Computed values

Stillinger-Weber (force field) predicts that Cd₂HgS₃ (space group #156) has a Voigt–Reuss–Hill shear modulus of 35.15 GPa, a Young's modulus (Voigt–Reuss–Hill average) of 89.02 GPa, a single-crystal elastic constant C11 of 113.6 GPa, a single-crystal elastic constant C12 of 39.59 GPa, a single-crystal elastic constant C13 of 36.76 GPa and a single-crystal elastic constant C33 of 117.9 GPa.

MACE-MPA-0 (machine-learned potential) predicts that HfWNbC3 (space group P3m1) has a Voigt–Reuss–Hill shear modulus of 171.6 GPa, a Young's modulus (Voigt–Reuss–Hill average) of 439.4 GPa, a single-crystal elastic constant C11 of 547.5 GPa, a single-crystal elastic constant C12 of 200.7 GPa, a single-crystal elastic constant C13 of 246.1 GPa and a single-crystal elastic constant C33 of 521.5 GPa.

PET-OMat-S+D3(BJ) (machine-learned potential) gives strontium iodide (SrI₂) (space group #166) a Voigt–Reuss–Hill shear modulus of 6.00 GPa, a Young's modulus (Voigt–Reuss–Hill average) of 15.34 GPa, a single-crystal elastic constant C11 of 23.92 GPa, a single-crystal elastic constant C12 of 8.21 GPa, a single-crystal elastic constant C13 of 7.97 GPa and a single-crystal elastic constant C33 of 12.73 GPa.

MACE-MPA-0 (machine-learned potential) gives Mg₃CdZn₃O₇ (space group #160) a Voigt–Reuss–Hill shear modulus of 39.38 GPa, a Young's modulus (Voigt–Reuss–Hill average) of 105.7 GPa, a single-crystal elastic constant C11 of 176.2 GPa, a single-crystal elastic constant C12 of 79.43 GPa, a single-crystal elastic constant C13 of 70.98 GPa and a single-crystal elastic constant C33 of 212.5 GPa.

SevenNet-0 (machine-learned potential) gives Pt4Mg3Al (space group I4/mmm) a Voigt–Reuss–Hill shear modulus of 31.42 GPa, a Young's modulus (Voigt–Reuss–Hill average) of 87.64 GPa, a single-crystal elastic constant C11 of 175.8 GPa, a single-crystal elastic constant C12 of 95.38 GPa, a single-crystal elastic constant C13 of 141.9 GPa and a single-crystal elastic constant C33 of 181.2 GPa.

MACE-MPA-0 (machine-learned potential) gives NbTaCu₂Al₄ (space group #5) a Voigt–Reuss–Hill shear modulus of 54.34 GPa, a Young's modulus (Voigt–Reuss–Hill average) of 145.5 GPa, a Poisson's ratio (Hill) of 0.339, a polycrystalline P-wave velocity of 5.692 km/s, a transverse wave speed c_T in a polycrystalline solid of 2.809 km/s and a θ_D from the mean sound velocity of 377.9 K.

SevenNet-l3i5 (machine-learned potential) gives C₃GeSi₁₀ (space group #160) a Voigt–Reuss–Hill shear modulus of 46.57 GPa, a Young's modulus (Voigt–Reuss–Hill average) of 122.4 GPa, a single-crystal elastic constant C11 of 147.9 GPa, a single-crystal elastic constant C12 of 65.47 GPa, a single-crystal elastic constant C13 of 90.47 GPa and a single-crystal elastic constant C33 of 240.8 GPa.

PET-OMat-S (machine-learned potential) predicts that YRhC (space group #131) (with the lattice vectors of YCoC) has a Voigt–Reuss–Hill shear modulus of 54.77 GPa, a Young's modulus (Voigt–Reuss–Hill average) of 150.9 GPa, a single-crystal elastic constant C11 of 571.0 GPa, a single-crystal elastic constant C12 of 127.1 GPa, a single-crystal elastic constant C13 of 131.3 GPa and a single-crystal elastic constant C33 of 186.6 GPa.

PET-OMAD-S (machine-learned potential) predicts that Hf₅Sb₄ (space group #87) has a Voigt–Reuss–Hill shear modulus of 28.79 GPa, a Young's modulus (Voigt–Reuss–Hill average) of 73.68 GPa, a single-crystal elastic constant C11 of 80.53 GPa, a single-crystal elastic constant C12 of 48.71 GPa, a single-crystal elastic constant C13 of 41.52 GPa and a single-crystal elastic constant C33 of 78.05 GPa.

LDA gives Ba2Se3 (space group P-1) a Voigt–Reuss–Hill shear modulus of 11.70 GPa, a Young's modulus (Voigt–Reuss–Hill average) of 32.07 GPa, a Poisson's ratio (Hill) of 0.370, a polycrystalline P-wave velocity of 3.247 km/s and a transverse wave speed c_T in a polycrystalline solid of 1.475 km/s.

r²SCAN+D3(BJ) gives Hf3SnS7Se (space group P3m1) a Voigt–Reuss–Hill shear modulus of 25.92 GPa, a Young's modulus (Voigt–Reuss–Hill average) of 63.37 GPa, a single-crystal elastic constant C11 of 147.1 GPa, a single-crystal elastic constant C12 of 30.71 GPa and a single-crystal elastic constant C13 of 8.98 GPa.

PET-MAD-S 1.6 (machine-learned potential) gives Ba₄AsS₃ (space group #221) a Voigt–Reuss–Hill shear modulus of 24.77 GPa, a Young's modulus (Voigt–Reuss–Hill average) of 61.59 GPa, a single-crystal elastic constant C11 of 81.47 GPa, a single-crystal elastic constant C12 of 19.24 GPa, a single-crystal elastic constant C44 of 21.25 GPa and a Poisson's ratio (Hill) of 0.243.

SevenNet-0 (machine-learned potential) gives Ir₇Ni₃ (space group #12) a Voigt–Reuss–Hill shear modulus of 75.19 GPa, a Young's modulus (Voigt–Reuss–Hill average) of 208.4 GPa, a Poisson's ratio (Hill) of 0.386, a polycrystalline P-wave velocity of 4.662 km/s, a transverse wave speed c_T in a polycrystalline solid of 2.007 km/s and a θ_D from the mean sound velocity of 283.3 K.

rev-vdW-DF2 predicts that 2H-MoSSe has a Voigt–Reuss–Hill shear modulus of 39.10 GPa, a Young's modulus (Voigt–Reuss–Hill average) of 93.68 GPa, a single-crystal elastic constant C11 of 175.9 GPa, a single-crystal elastic constant C12 of 5.99 GPa, a single-crystal elastic constant C13 of 25.10 GPa and a single-crystal elastic constant C33 of 54.95 GPa.

SevenNet-l3i5 (machine-learned potential) gives Cu₅AgNi₂ (space group #139) a Voigt–Reuss–Hill shear modulus of 52.86 GPa, a Young's modulus (Voigt–Reuss–Hill average) of 142.5 GPa, a single-crystal elastic constant C11 of 199.6 GPa, a single-crystal elastic constant C12 of 135.6 GPa, a single-crystal elastic constant C13 of 137.1 GPa and a single-crystal elastic constant C33 of 190.1 GPa.

PET-OMAD-S (machine-learned potential) predicts that CdAl₂Te₄ (space group #111) has a Voigt–Reuss–Hill shear modulus of 15.39 GPa, a Young's modulus (Voigt–Reuss–Hill average) of 39.70 GPa, a single-crystal elastic constant C11 of 48.56 GPa, a single-crystal elastic constant C12 of 33.49 GPa, a single-crystal elastic constant C13 of 21.00 GPa and a single-crystal elastic constant C33 of 40.93 GPa.

PET-OMAD-S+D3(BJ) (machine-learned potential) predicts that Hf₄SnS₁₀ (space group #12) has a Voigt–Reuss–Hill shear modulus of 30.44 GPa, a Young's modulus (Voigt–Reuss–Hill average) of 75.10 GPa and a Poisson's ratio (Hill) of 0.234.

SevenNet-l3i5 (machine-learned potential) predicts that Ga3B3As4Bi2 (space group P3m1) has a Voigt–Reuss–Hill shear modulus of 23.93 GPa, a Young's modulus (Voigt–Reuss–Hill average) of 64.24 GPa, a single-crystal elastic constant C11 of 111.6 GPa, a single-crystal elastic constant C12 of 48.72 GPa, a single-crystal elastic constant C13 of 47.64 GPa and a single-crystal elastic constant C33 of 101.5 GPa.

PET-OMAD-S (machine-learned potential) gives RbMgSb (space group #129) a Voigt–Reuss–Hill shear modulus of 12.94 GPa, a Young's modulus (Voigt–Reuss–Hill average) of 32.24 GPa, a single-crystal elastic constant C11 of 45.57 GPa, a single-crystal elastic constant C12 of 8.88 GPa, a single-crystal elastic constant C13 of 13.03 GPa and a single-crystal elastic constant C33 of 30.95 GPa.

MACE-MPA-0 (machine-learned potential) predicts that Mn2Co3Ni5 (space group P4/mmm) has a Voigt–Reuss–Hill shear modulus of 98.46 GPa, a Young's modulus (Voigt–Reuss–Hill average) of 244.3 GPa, a single-crystal elastic constant C11 of 290.8 GPa, a single-crystal elastic constant C12 of 29.96 GPa, a single-crystal elastic constant C13 of 124.4 GPa and a single-crystal elastic constant C33 of 298.8 GPa.

PET-OMat-S (machine-learned potential) gives Sc2Zn (space group I4/mmm) a Voigt–Reuss–Hill shear modulus of 33.44 GPa, a Young's modulus (Voigt–Reuss–Hill average) of 84.82 GPa, a single-crystal elastic constant C11 of 92.19 GPa, a single-crystal elastic constant C12 of 42.62 GPa, a single-crystal elastic constant C13 of 48.87 GPa and a single-crystal elastic constant C33 of 83.83 GPa.

PET-OMat-S (machine-learned potential) gives Fe₅Ga (space group #123) (with the lattice vectors of Fe₅Si) a Voigt–Reuss–Hill shear modulus of 73.89 GPa, a Young's modulus (Voigt–Reuss–Hill average) of 186.8 GPa, a single-crystal elastic constant C11 of 163.0 GPa, a single-crystal elastic constant C12 of 98.37 GPa, a single-crystal elastic constant C13 of 118.7 GPa and a single-crystal elastic constant C33 of 213.4 GPa.

PBEsol gives SrYAuS₃ (space group #11) a Voigt–Reuss–Hill shear modulus of 28.80 GPa, a Young's modulus (Voigt–Reuss–Hill average) of 74.10 GPa, a Poisson's ratio (Hill) of 0.286, a polycrystalline P-wave velocity of 4.096 km/s and a transverse wave speed c_T in a polycrystalline solid of 2.240 km/s.

PET-MAD-S 1.6+D3(BJ) (machine-learned potential) predicts that BSeS (space group #2) has a Voigt–Reuss–Hill shear modulus of 8.55 GPa, a Young's modulus (Voigt–Reuss–Hill average) of 20.86 GPa and a Poisson's ratio (Hill) of 0.220.

SevenNet-l3i5 (machine-learned potential) predicts that Ag3Cu3Al (space group R3m) has a Voigt–Reuss–Hill shear modulus of 29.15 GPa, a Young's modulus (Voigt–Reuss–Hill average) of 79.85 GPa, a single-crystal elastic constant C11 of 147.6 GPa, a single-crystal elastic constant C12 of 82.52 GPa, a single-crystal elastic constant C13 of 74.88 GPa and a single-crystal elastic constant C33 of 159.0 GPa.

PET-OMat-S (machine-learned potential) gives Ag₅In₂ (space group #2) a Voigt–Reuss–Hill shear modulus of 9.73 GPa, a Young's modulus (Voigt–Reuss–Hill average) of 27.85 GPa, a Poisson's ratio (Hill) of 0.431, a polycrystalline P-wave velocity of 2.917 km/s, a transverse wave speed c_T in a polycrystalline solid of 1.017 km/s and a θ_D from the mean sound velocity of 128.1 K.

PET-OMat-S (machine-learned potential) predicts that LaIr₂Ga₂ (space group #129) has a Voigt–Reuss–Hill shear modulus of 31.35 GPa, a Young's modulus (Voigt–Reuss–Hill average) of 87.07 GPa, a single-crystal elastic constant C11 of 180.3 GPa, a single-crystal elastic constant C12 of 96.65 GPa, a single-crystal elastic constant C13 of 106.8 GPa and a single-crystal elastic constant C33 of 192.3 GPa.

PET-OMat-S (machine-learned potential) gives NiGeO₂ (space group #1) a Voigt–Reuss–Hill shear modulus of 38.86 GPa, a Young's modulus (Voigt–Reuss–Hill average) of 99.16 GPa, a Poisson's ratio (Hill) of 0.276, a polycrystalline P-wave velocity of 4.869 km/s, a transverse wave speed c_T in a polycrystalline solid of 2.708 km/s and a θ_D from the mean sound velocity of 383.9 K.

PBEsol predicts that BaSiS₃ (space group #12) has a Voigt–Reuss–Hill shear modulus of 15.01 GPa, a Young's modulus (Voigt–Reuss–Hill average) of 39.36 GPa, a Poisson's ratio (Hill) of 0.311, a polycrystalline P-wave velocity of 3.907 km/s and a transverse wave speed c_T in a polycrystalline solid of 2.047 km/s.

MACE-MPA-0 (machine-learned potential) predicts that W₂IrPt (space group #47) has a Voigt–Reuss–Hill shear modulus of 193.2 GPa, a Young's modulus (Voigt–Reuss–Hill average) of 488.5 GPa, a Poisson's ratio (Hill) of 0.264, a polycrystalline P-wave velocity of 5.429 km/s, a transverse wave speed c_T in a polycrystalline solid of 3.074 km/s and a θ_D from the mean sound velocity of 409.7 K.

PET-OMat-S (machine-learned potential) gives Ta₂TiVC₃ (space group #8) a Voigt–Reuss–Hill shear modulus of 150.2 GPa, a Young's modulus (Voigt–Reuss–Hill average) of 368.0 GPa, a Poisson's ratio (Hill) of 0.225, a polycrystalline P-wave velocity of 6.514 km/s, a transverse wave speed c_T in a polycrystalline solid of 3.881 km/s and a θ_D from the mean sound velocity of 561.6 K.

MACE-MPA-0 (machine-learned potential) gives Mn₄Fe₈NiPd (space group #5) a Voigt–Reuss–Hill shear modulus of 73.62 GPa, a Young's modulus (Voigt–Reuss–Hill average) of 182.8 GPa, a Poisson's ratio (Hill) of 0.241, a polycrystalline P-wave velocity of 5.073 km/s, a transverse wave speed c_T in a polycrystalline solid of 2.962 km/s and a θ_D from the mean sound velocity of 430.1 K.